First-principles data

VMoO5 (P4/n) was studied in PBEsol (remark: doubtful: the average over energy may be far from the value at the Fermi level itself, and can even change the other way), where its DOS near E$_F$ (about ±0.4 eV) equals 0.291 states/eV per atom.
Ge2SnTe4 (P-1) was studied in PBEsol, where its DOS near E$_F$ (about ±0.4 eV) equals 0.399 states/eV per atom.
The neutral La vacancy in La$_2$Cu$_2$GeSn (No. 187) (cell size N$_{atoms}$ = 24) was studied in r2SCAN+SOC (remark: doubtful), where its DOS near E$_F$ (about ±0.4 eV) equals 0.541 states/eV per atom.
A Cu atom occupying a Ge lattice site in CuAl2-type iron digermanide (1 in every 16 substituted) was studied in r2SCAN, where its DOS near E$_F$ (about ±0.4 eV) equals 0.405 states/eV per atom, its spin polarisation near the Fermi level equals -11.82 %, its total spin magnetic moment of the cell equals 14.11 Bohr magnetons and its highest spin magnetic moment among all atomic sites equals 2.104 Bohr magnetons.
Ba$_2$CaRuSe$_6$ (No. 12) was studied in PBEsol, where its DOS near E$_F$ (about ±0.4 eV) equals 0.677 states/eV per atom, its spin polarisation near the Fermi level equals -2.06 % and its highest spin magnetic moment among all atomic sites equals 0.075 Bohr magnetons.
Within optPBE-vdW, TaSnPt$_2$Se$_8$ (No. 6) is found to have a DOS near E$_F$ (about ±0.4 eV) of 0.263 states/eV per atom.
Within OFR2, HfZrFe$_2$Cu (No. 9) is found to have a DOS near E$_F$ (about ±0.4 eV) of 1.057 states/eV per atom.
Within BLYP, Ti$_2$TaNbAl$_{10}$Hg$_2$ (No. 25) (dopants on nearby sites) is found to have a DOS near E$_F$ (about ±0.4 eV) of 0.515 states/eV per atom.
Within PBEsol, Ag substituting for Ir in MoIr2Al (P4/mmm) (1 in 16) is found to have a DOS near E$_F$ (about ±0.4 eV) of 0.419 states/eV per atom.
An As atom occupying a Cr lattice site in L12-ordered CrPt$_3$ (1 in every 8 substituted) was studied in BEEF-vdW, where its DOS near E$_F$ (about ±0.4 eV) equals 1.141 states/eV per atom, its spin polarisation near the Fermi level equals 51.69 %, its total spin magnetic moment of the cell equals 20.65 Bohr magnetons and its highest spin magnetic moment among all atomic sites equals 2.891 Bohr magnetons.
Within r2SCAN+SOC, Pd2Au (I4/mmm) is found to have a DOS near E$_F$ (about ±0.4 eV) of 1.148 states/eV per atom.
An Au atom occupying a Cu lattice site in Ca$_4$Cu (No. 221) (1 in every 8 substituted) was studied in r2SCAN-L (remark: doubtful), where its DOS near E$_F$ (about ±0.4 eV) equals 1.033 states/eV per atom.